Computed values

a rhombohedral Ni$_3$Se$_2$(0001) slab (No. 155) (film thickness 4.7 Å) was studied in GGA-PBEsol, where its density of states within about 0.2 eV of the Fermi energy equals 1.401 states/eV per atom.
The (001) surface of BaRhIn2 (Cmcm) (16.0 Å film) was studied in GGA-PBEsol, where its density of states within about 0.2 eV of the Fermi energy equals 0.610 states/eV per atom.
a Ba$_2$In$_6$Sn(10$\bar{1}$0) slab (No. 164) (film thickness 11.7 Å) was studied in r²SCAN (remark: doubtful), where its density of states within about 0.2 eV of the Fermi energy equals 0.490 states/eV per atom.
Within DFT-LDA, an InSn$_3$Se$_4$(110) slab (No. 123) (film thickness 14.8 Å) (remark: doubtful: the k-mesh, or the interpolation on it, may be too coarse) is found to have a density of states within about 0.2 eV of the Fermi energy of 0.255 states/eV per atom.
Within HSE, Ca$_2$AuGe$_2$ (No. 12) is found to have a density of states within about 0.2 eV of the Fermi energy of 0.248 states/eV per atom.
Within rMS-RPBEl, ZrAuAl$_2$ (No. 63) is found to have a density of states within about 0.2 eV of the Fermi energy of 0.603 states/eV per atom.
a Zr$_2$Pt$_2$Ga(010) slab (No. 15) (film thickness 11.2 Å) was studied in GGA-PBEsol, where its density of states within about 0.2 eV of the Fermi energy equals 0.814 states/eV per atom.
Within GGA-PBEsol, a Sc$_3$Te$_4$(110) slab (No. 12) (film thickness 7.8 Å) is found to have a density of states within about 0.2 eV of the Fermi energy of 0.647 states/eV per atom.
Within r2SCAN+rVV10, a MgNi$_4$As$_2$(001) slab (No. 136) (film thickness 5.5 Å) is found to have a density of states within about 0.2 eV of the Fermi energy of 0.825 states/eV per atom.
InAl$_8$ (No. 139) was studied in DFT-LDA, where its density of states within about 0.2 eV of the Fermi energy equals 0.424 states/eV per atom.
Within HSE, a Ti$_4$RuFe$_3$(110) slab (No. 123) (film thickness 10.4 Å) is found to have a density of states within about 0.2 eV of the Fermi energy of 0.438 states/eV per atom.
Within DFT-LDA, an Ir$_2$Si(100) slab (No. 62) (film thickness 5.3 Å) (remark: doubtful) is found to have a density of states within about 0.2 eV of the Fermi energy of 0.864 states/eV per atom.
The (0001) surface of TiRh3 (P63/mmc) (10.8 Å film) was studied in rev-vdW-DF2, where its density of states within about 0.2 eV of the Fermi energy equals 0.944 states/eV per atom.
a Ni$_3$CuAl$_2$(101) slab (No. 123) (film thickness 8.2 Å) was studied in r2SCAN+rVV10, where its density of states within about 0.2 eV of the Fermi energy equals 0.534 states/eV per atom.
Within BEEF-vdW, the (110) surface of Zr4TiIn5 (P4/mmm) (4.4 Å film) is found to have a density of states within about 0.2 eV of the Fermi energy of 2.204 states/eV per atom.
MgScGa (No. 189) was studied in DFT-LDA, where its density of states within about 0.2 eV of the Fermi energy equals 0.255 states/eV per atom.
CoNi3Al3 (Imm2) was studied in GGA-PBEsol, where its density of states within about 0.2 eV of the Fermi energy equals 0.848 states/eV per atom, its electron spin polarization in an energy window around E$_F$ equals -38.20 %, its Hill-averaged shear modulus G$_H$ equals 63.19 GPa, its E$_{Hill}$ equals 168.3 GPa, its highest spin magnetic moment among all atomic sites equals 0.799 μ_B and its Poisson's ratio (Voigt–Reuss–Hill average) equals 0.332.
The (100) surface of Si2C (I-4m2) (8.1 Å film) was studied in MS0, where its density of states within about 0.2 eV of the Fermi energy equals 0.149 states/eV per atom.
Within WC, a La$_3$Pd$_2$Au$_3$(110) slab (No. 63) (film thickness 7.7 Å) is found to have a density of states within about 0.2 eV of the Fermi energy of 0.665 states/eV per atom.
Within vdW-DF-cx, a CoPt$_2$(100) slab (No. 139) (film thickness 4.0 Å) is found to have a density of states within about 0.2 eV of the Fermi energy of 1.448 states/eV per atom, an electron spin polarization in an energy window around E$_F$ of -57.11 % and a highest spin magnetic moment among all atomic sites of 2.096 μ_B.
Within GGA-PBEsol, a TiTaC$_2$(10$\bar{1}$0) slab (No. 164) (film thickness 6.3 Å) is found to have a density of states within about 0.2 eV of the Fermi energy of 0.384 states/eV per atom.
a BaCoGe(101) slab (No. 129) (film thickness 14.8 Å) was studied in r²SCAN (remark: doubtful: the cell isn't fully relaxed), where its density of states within about 0.2 eV of the Fermi energy equals 0.543 states/eV per atom, its electron spin polarization in an energy window around E$_F$ equals -25.18 % and its highest spin magnetic moment among all atomic sites equals 1.148 μ_B.
a La$_2$Au$_2$Ga(100) slab (No. 127) (film thickness 3.9 Å) was studied in HSE, where its density of states within about 0.2 eV of the Fermi energy equals 0.864 states/eV per atom.
Within r²SCAN, HoCoGe2 (Cmcm) is found to have a density of states within about 0.2 eV of the Fermi energy of 0.856 states/eV per atom, an electron spin polarization in an energy window around E$_F$ of -48.34 % and a highest spin magnetic moment among all atomic sites of 3.778 μ_B.
a Pd$_3$Se(100) slab (No. 63) (film thickness 7.7 Å) was studied in HSE, where its density of states within about 0.2 eV of the Fermi energy equals 0.282 states/eV per atom.
Within r2SCAN+SOC, a Ta$_3$V$_3$Rh$_2$(10$\bar{1}$0) slab (No. 155) (film thickness 8.0 Å) is found to have a density of states within about 0.2 eV of the Fermi energy of 1.121 states/eV per atom.
VNi$_2$Al (No. 123) was studied in GGA-PBEsol, where its density of states within about 0.2 eV of the Fermi energy equals 0.926 states/eV per atom and its average electron speed at the Fermi level equals 3.216 10⁵ m/s.
an Ir$_3$Pt(110) slab (No. 123) (film thickness 7.7 Å) was studied in GGA-PBEsol, where its density of states within about 0.2 eV of the Fermi energy equals 1.281 states/eV per atom.
a Ti$_4$RuAg(110) slab (No. 123) (film thickness 8.5 Å) was studied in HSEsol, where its density of states within about 0.2 eV of the Fermi energy equals 0.599 states/eV per atom.
A slab cut parallel to the (100) plane of ZrCoBC (around 10 Å in thickness, indices relative to the ordered structure's axes) was studied in HSE, where its density of states within about 0.2 eV of the Fermi energy equals 0.257 states/eV per atom.
Within GGA-PBEsol, the (110) surface of Pd2AuZn (Fm-3m) (8.8 Å film) is found to have a density of states within about 0.2 eV of the Fermi energy of 0.266 states/eV per atom.
a SrAu$_2$Ag$_2$(100) slab (No. 139) (film thickness 6.2 Å) was studied in HSE (remark: doubtful), where its density of states within about 0.2 eV of the Fermi energy equals 0.314 states/eV per atom.